According to r2SCAN molecular dynamics, one impact of a neutral 6.8 eV Xe atom on bare Pt(111) (incident at 30° from the normal, on a line that passes 1.00 Å from Pt at the top and 1.90 Å from Pt at the top, slab at 0 K, depths below the host's highest atom, negative above it) (remark: one trajectory, not a mean) has a depth z of the projectile 118.4 fs into the simulation of -1.67 Å, a depth z of the projectile 160.4 fs into the simulation of -1.96 Å, a depth z of the projectile 196.4 fs into the simulation of -2.41 Å, a depth z of the projectile 232.4 fs into the simulation of -2.90 Å, a depth z of the projectile 304.4 fs into the simulation of -3.90 Å and a depth z of the projectile 340.4 fs into the simulation of -4.38 Å. At the r2SCAN molecular dynamics level, one impact of a neutral 5 eV H atom on HfO2(-111) (monoclinic, fluorinated, 18.3 F/nm²) (incident along the normal, aimed at a point 0.1 Å from the highest Hf atom, on a line that passes 0.54 Å from F 1.8 Å above the top and 0.10 Å from Hf at the top, slab at 0 K, depths below the host's highest atom, negative above it) (remark: one trajectory, not a mean) shows a depth z of the projectile 0.3 fs into the simulation of -4.54 Å, a depth z of the projectile 2.3 fs into the simulation of -3.91 Å, a depth z of the projectile 4.4 fs into the simulation of -3.28 Å, a depth z of the projectile 6.6 fs into the simulation of -2.66 Å, a depth z of the projectile 8.4 fs into the simulation of -2.22 Å and a depth z of the projectile 9.3 fs into the simulation of -2.10 Å. According to r2SCAN molecular dynamics, one impact of a neutral 15 eV Ar atom on bare Si(100)-p(2×2) surface with asymmetric dimers (incident along the normal, aimed at a point 0.1 Å from the middle of the widest gap between the top atoms, on a line that passes 2.00 Å from Si 1.4 Å below the top and 0.10 Å from Si 2.7 Å below the top, slab at 0 K, depths below the host's highest atom, negative above it) (remark: one trajectory, not a mean) has a depth z of the projectile 87.7 fs into the simulation of 1.50 Å, a depth z of the projectile 212.7 fs into the simulation of 1.26 Å, a depth z of the projectile 338.7 fs into the simulation of 0.24 Å, a depth z of the projectile 464.7 fs into the simulation of -1.24 Å and a depth z of the projectile 587.7 fs into the simulation of -3.04 Å. At the r2SCAN molecular dynamics level, one impact of a neutral 15 eV He atom on W(100) without adsorbates (incident at 90° to the surface plane, undeflected path 0.53 and 1.73 Å from W atoms at the top and 1.5 Å below it, respectively, target temperature 0 K, depth increasing inward from the highest host atom) (remark: one trajectory, not a mean) shows a depth z of the projectile 0.5 fs into the simulation of -3.47 Å, a depth z of the projectile 2.9 fs into the simulation of -2.82 Å, a depth z of the projectile 5.3 fs into the simulation of -2.17 Å, a depth z of the projectile 7.8 fs into the simulation of -1.52 Å, a depth z of the projectile 10.5 fs into the simulation of -0.97 Å and a depth z of the projectile 11.5 fs into the simulation of -0.94 Å.